formula  case  theory  remark  result
C2H5* → C2H4* + H* on Ir(111)  -  harmonic transition-state theory on rev-vdW-DF2  this method missed its lab check on barriers  log10 k_fwd (s⁻¹) at 200 °C 9.2; log10 k_fwd (s⁻¹) at 300 °C 9.8; log10 k_fwd (s⁻¹) at 400 °C 10.2; log10 of the reverse rate constant in s⁻¹ at 300 °C, per site at unit coverages 6.7
reaction iPr-dad* → 2 CH3CH(CH3)NCH* on Si-terminated CoSi2(111)  iPr-dad: 1,4-diisopropyl-1,4-diazabutadiene  harmonic transition-state theory on optB88-vdW//rev-vdW-DF2  the same calculation in rev-vdW-DF2 missed its lab check on barriers  log10 k_fwd (s⁻¹) at 200 °C 3.4; log10 k_fwd (s⁻¹) at 300 °C 5.2; log10 k_fwd (s⁻¹) at 400 °C 6.4; log10 of the reverse rate constant in s⁻¹ at 300 °C, per site at unit coverages 2.7; log₁₀ of the surface reaction probability per collision from the gas phase at 300 °C 0.0
surface decomposition of CHOH* to COH* + H* on the Al termination of θ-CuAl2(001)  -  harmonic transition-state theory on r2SCAN+rVV10//rev-vdW-DF2  the same calculation in rev-vdW-DF2 missed its lab check on barriers  log10 k_fwd (s⁻¹) at 200 °C -6.0; log10 k_fwd (s⁻¹) at 300 °C -2.5; log10 k_fwd (s⁻¹) at 400 °C -0.1; log10 of the reverse rate constant in s⁻¹ at 300 °C, per site at unit coverages 6.9
the reaction AlH3Br* → AlH3* + Br* on Mo(110)  -  harmonic transition-state theory on rev-vdW-DF2  this method missed its lab check on barriers; a bond is so stretched that an adsorbate may be little more than its pieces; no saddle, as the path falls straight to the products; further bonds break past the saddle  log10 k_fwd (s⁻¹) at 200 °C 11.6; log10 k_fwd (s⁻¹) at 300 °C 11.9; log10 k_fwd (s⁻¹) at 400 °C 12.0
reaction RhO(hfac)* → Rh(hfac)* + O* on Rh(111)  hfac: hexafluoroacetylacetonate  harmonic transition-state theory on RPBE//rev-vdW-DF2  -  log10 k_fwd (s⁻¹) at 200 °C 8.0; log10 k_fwd (s⁻¹) at 300 °C 9.0; log10 k_fwd (s⁻¹) at 400 °C 9.6; log10 of the reverse rate constant in s⁻¹ at 300 °C, per site at unit coverages 9.8
dissociation step *SiH3CH3 → *CH3 + *SiH3 on the (111) facet of NiSi terminated by both Ni and Si  -  harmonic transition-state theory on rev-vdW-DF2  this method missed its lab check on barriers  log10 k_fwd (s⁻¹) at 200 °C -2.2; log10 k_fwd (s⁻¹) at 300 °C 0.2; log10 k_fwd (s⁻¹) at 400 °C 1.9; log10 of the reverse rate constant in s⁻¹ at 300 °C, per site at unit coverages -9.8; log₁₀ of the surface reaction probability per collision from the gas phase at 300 °C -11.5
Ru(CH3C(CH)C(CH2)CH3)(CO)3(a) → Ru(CO)3(a) + CH3C(CH)C(CH2)CH3(a) on ruthenium (10-15)  -  harmonic transition-state theory on optB88-vdW//rev-vdW-DF2  the same calculation in rev-vdW-DF2 missed its lab check on barriers  log10 k_fwd (s⁻¹) at 200 °C 8.1; log10 k_fwd (s⁻¹) at 300 °C 8.9; log10 k_fwd (s⁻¹) at 400 °C 9.5; log10 of the reverse rate constant in s⁻¹ at 300 °C, per site at unit coverages 8.3
reaction Hf(NH2)I* + H* → Hf(NH2)* + HI* on the Hf/N-terminated HfN(100) surface  -  harmonic transition-state theory on optB88-vdW//rev-vdW-DF2  the same calculation in rev-vdW-DF2 missed its lab check on barriers; the program warned about an electronic state; close to its periodic image, so may depend on the cell's size; freeing the products takes more than this barrier; probably too high; only an estimate, as no saddle converged; a reactant or product has no intact minimum  log₁₀(k1/s⁻¹), forward step, per site with θ = 1 for each adsorbed reactant, T = 200 °C -15.4; log₁₀(k1/s⁻¹), forward step, per site with θ = 1 for each adsorbed reactant, T = 300 °C -10.3; log₁₀(k1/s⁻¹), forward step, per site with θ = 1 for each adsorbed reactant, T = 400 °C -6.6
the reaction Si3H8* + Cl* → SiH3SiH2SiH2* + HCl* on Si-terminated tetragonal WSi2(112)  -  harmonic transition-state theory on rev-vdW-DF2  this method missed its lab check on barriers  log₁₀(k1/s⁻¹), forward step, per site with θ = 1 for each adsorbed reactant, T = 200 °C -1.8; log₁₀(k1/s⁻¹), forward step, per site with θ = 1 for each adsorbed reactant, T = 300 °C 0.6; log₁₀(k1/s⁻¹), forward step, per site with θ = 1 for each adsorbed reactant, T = 400 °C 2.3; log10 of the reverse rate constant in s⁻¹ at 300 °C, per site at unit coverages 5.4
reaction Al(dmap)(CH3)2* → Al(dmap)(CH3)* + CH3* on Al/Ni-terminated NiAl(110)  dmap: 1-dimethylamino-2-propoxide  harmonic transition-state theory on r2SCAN+rVV10//rev-vdW-DF2  the same calculation in rev-vdW-DF2 missed its lab check on barriers  log10 k_fwd (s⁻¹) at 200 °C 7.7; log10 k_fwd (s⁻¹) at 300 °C 8.4; log10 k_fwd (s⁻¹) at 400 °C 8.9; log10 of the reverse rate constant in s⁻¹ at 300 °C, per site at unit coverages 5.9; log₁₀ of the surface reaction probability per collision from the gas phase at 300 °C 0.0
reaction SiF* + H* → HF* + Si* on Si-terminated TaSi2(10-12)  -  harmonic transition-state theory on rev-vdW-DF2  this method missed its lab check on barriers  log₁₀(k1/s⁻¹), forward step, per site with θ = 1 for each adsorbed reactant, T = 200 °C -9.3; log₁₀(k1/s⁻¹), forward step, per site with θ = 1 for each adsorbed reactant, T = 300 °C -5.4; log₁₀(k1/s⁻¹), forward step, per site with θ = 1 for each adsorbed reactant, T = 400 °C -2.6; log10 of the reverse rate constant in s⁻¹ at 300 °C, per site at unit coverages 7.1
reaction of surface-bound Mo(NH2)Cl3 with one hydrogen adatom that leaves Mo(NH2)Cl2 and HCl adsorbed on the Mo/N-terminated (001) face of beta-phase Mo2N  -  harmonic transition-state theory on r2SCAN+rVV10//rev-vdW-DF2  the same calculation in rev-vdW-DF2 missed its lab check on barriers; may include the slab's own magnetism; the program warned about an electronic state; only an estimate, as no saddle converged  log₁₀(k1/s⁻¹), forward step, per site with θ = 1 for each adsorbed reactant, T = 200 °C -15.8; log₁₀(k1/s⁻¹), forward step, per site with θ = 1 for each adsorbed reactant, T = 300 °C -10.6; log₁₀(k1/s⁻¹), forward step, per site with θ = 1 for each adsorbed reactant, T = 400 °C -7.0; log10 of the reverse rate constant in s⁻¹ at 300 °C, per site at unit coverages 9.6